A neutral Pd-site vacancy (site 1 of 2) in orthorhombic MnPd2 in Pnma (24-atom simulation cell, Mn-rich chemical potentials) was studied in PET-OMat-S (machine-learned potential), where its defect formation enthalpy ΔH_f equals 1.18 eV.
Within r²SCAN+D3(BJ), substitutional Te on the Se site (1-fold site) in rhombohedral AgP2BiSe6 in R-3 (1 in every 24 substituted) is found to have a cell parameter a of 6.687 Å, a cell length c of 40.06 Å, a mean shortest interatomic distance from the doping site of 2.440 Å and a volume change per atom of 0.963 %.
Within DFT (LDA), a (101)-oriented rutile germanium dioxide surface (4.8 Å thin film) is found to have an E_vac − E_CBM of 5.67 eV.
Within revPBE+D3(BJ), InGaSSe in R3m is found to have a calculated maximum gap around the Fermi energy of 0.614 eV and a calculated HOMO-LUMO gap of 0.614 eV.
Within rVV10, a neutral W antisite on the Se site (site 1 of 3) in trigonal NbWSe3Te in P3m1 (24 atoms/cell) is found to have a density of states within about 0.4 eV of the Fermi energy of 0.638 states/eV per atom.
The (010) surface of FeB-type LaSi in Pnma (5.9 Å film) was studied in DFT-PBEsol, where its surface energy equals 1.07 J/m².
Within DFT-PBE, a neutral In-site vacancy (next to 4 P) in monoclinic In3Ga2P3As2 in Cm (30 atoms/cell) is found to have an average nearest-neighbor outward relaxation at the defect site of -0.221 Å and a maximum change in position of a host atom of 0.272 Å.
a (11-20)-oriented trigonal GaAlNP surface in P3m1 (7.0 Å thin film) was studied in DFT-PBE, where its E_vac − E_CBM equals 4.27 eV.
a (11-20)-oriented rhombohedral CdZnSe2 surface in R3m (8.4 Å thin film) was studied in DFT-PBE, where its surface energy equals 0.24 J/m².
a (100)-oriented tetragonal Cu2Zn surface in I4/mmm (3.9 Å thin film) was studied in DFT-PBE, where its density of states within about 0.2 eV of the Fermi energy equals 0.358 states/eV per atom.
Within DFT-PBEsol, a (11-20)-oriented rhombohedral Zn2STe surface in R3m (4.0 Å thin film) is found to have a surface energy of 0.24 J/m².
Within PBEsol+U, a (101)-oriented surface of tetragonal NiO (nickel oxide) in P4_2/mmc (9.7 Å thin film) (remark: doubtful: it includes the strain energy of another functional's geometry) is found to have a surface energy of 1.52 J/m².